Calculated properties

formula & symmetry & functional & computed bandgap [eV] \\
\hline
InI & Fm-3m & DFT-HSE06 & 1.53 \\